DFT results

[ωB97M(2)//PBE0-D3(BJ)] gas-phase reaction GaMe2(NEtMe) → GaMe(NEtMe) + Me (remark: not checked against measurements): bond dissociation enthalpy at 298 K = 326.1 kJ/mol
[ωB97M(2)//PBE0-D3(BJ)] the gas-phase reaction Cu(iPrCp)2 → Cu(iPrCp) + iPrCp (remark: not checked against measurements; the functionals disagree widely): bond dissociation enthalpy at 298 K = 224.2 kJ/mol
[CCSD(T)//PBE0-D3(BJ)] gas-phase reaction TiF4 → TiF3 + F: bond dissociation enthalpy at 298 K = 552.2 kJ/mol
[PBE0-D3(BJ)] gas-phase reaction InCl3(PH3) → InCl3 + PH3 (remark: this method missed its lab check): bond dissociation enthalpy at 298 K = 70.9 kJ/mol, reaction entropy at 298 K and 1 bar = 130 J/(mol K)